Computed values

WC predicts that Fe2Co [P-3m1] (-2.4% biaxial strain in the (0001) plane) has a magnetic moment per atom of 2.19 μB per atom.

optB88-vdW predicts that Ta$_4$ZrFe$_5$ [P4/mmm] (under 6 GPa pressure) has a magnetic moment per atom of 0.36 μB per atom.

LDA gives O [P4$_2$/mnm] a magnetic moment per atom of 1.00 μB per atom.

vdW-DF-C09 predicts that NiAgB$_2$Cl$_8$ [P-3m1] has a magnetic moment per atom of 0.08 μB per atom.

PBEsol+SOC gives CuOF [C2/m] (remark: doubtful: the run may have ended in a false, metastable or unconverged electronic or spin state) a magnetic moment per atom of 0.00 μB per atom.

r²SCAN predicts that MnCo$_5$Ga$_2$ [I4/mmm] (under biaxial strain of -2% in the (110) plane) has a magnetic moment per atom of 1.30 μB per atom.

HSE gives IrCr$_2$PO$_8$ [Cmmm] (remark: doubtful) a magnetic moment per atom of 0.33 μB per atom.

GGA-PBEsol predicts that Cu$_2$CoAl$_3$ [P4/mmm] has a magnetic moment per atom of 0.06 μB per atom.